Calculated properties

an O vacancy with added H and OH near the interface of SiO2 on the polar faces of 4H-SiC (0.9 Å into the amorphous SiO2 from interface 1, the Si face, (0001), of 4H-SiC against SiO2) was studied in HSE06 (remark: one site in one model; shallow levels aren't counted; a lower structure may be missing), where its equilibrium defect charge at EF − EV = 0, referenced to the 4H-SiC valence band equals 2 e and its stable charge state at the CBM of 4H-SiC equals 0.00 e.